First-principles data

LDA run on Mn4Se3Te [Pmm2, orthorhombic], -1.2% uniaxial strain along [100] finished: highest spin magnetic moment among all atomic sites = 3.874 Bohr magnetons